Computed values

[TASK] an O vacancy with added H near the interface of monoclinic HfO2(001) on amorphous SiO2, 2.5 Å into the monoclinic HfO2 from interface 1 (remark: one site in one model; shallow levels aren't counted; the passivant doesn't stay bonded at the defect; a nearby site is lower; a lower state of another sort isn't counted; includes a wider rearrangement of the stack; its depth differs with its charge): equilibrium defect charge state for EF at the monoclinic HfO2 VBM = 3 e, stable charge with the Fermi level at the CBM of monoclinic HfO2 = -1 e